Simulation summary

crystal; symmetry; functional; result
spinel Co2FeS4; -; r2SCAN meta-GGA; calculated band gap 0.11 eV
Li2MgS2; Pna21, no. 33; r2SCAN meta-GGA; volume 18.0 Å³ per atom
CrO(SeO4); C2/c; r2SCAN+rVV10; volume 12.2 Å³ per atom
Rb2O2; P42/mnm; HSE06 hybrid DFT; calculated least direct gap 2.40 eV